DFT results

| Formula | Space group | System | Theory | Density of electronic states g(E) within roughly 0.4 eV on either side of the Fermi level [states/eV per atom] |
|---|---|---|---|---|
| NbRu4CuAl4 | Amm2 | neutral Al-on-Ru antisite (next to 4 Al, 4 Nb and 6 Ru), 40-atom cell | DFT-r2SCAN | 0.333 |
| Ag3In | C2/m | - | MS-B86bl | 0.301 |
| SrZn | Pnma | - | DFT (LDA) | 0.874 |
| NbMoN | P4/nmm | v_{Mo}^{0} center, 24 atoms per supercell | DFT-r2SCAN | 0.411 |
| D022 NbPd3 | - | Al_{Nb} center, substitution level 1/9 | HISS | 0.312 |
| CaNi2Pd2Ga6 | Amm2 | - | r2SCAN+rVV10 | 0.358 |
| Sc3Hf4Zr4 | P-1 | v_{Sc}^{0} center (next to 5 Hf, 2 Sc and 5 Zr), 44 atoms per supercell | SG4 | 1.396 |
| Ta2GaC | R3m | Zn_{Ga} center, 14.3% Zn doping | DFT-r2SCAN | 0.301 |